When ordered Ga2Al0.5In0.5NAs2 (space group P1) is calculated with AM05 (remark: doubtful: it includes the strain energy of another functional's geometry), the energy of mixing from Ga2AlNAs2 and Ga2InNAs2 in the Cm structure is 5.332 meV/atom.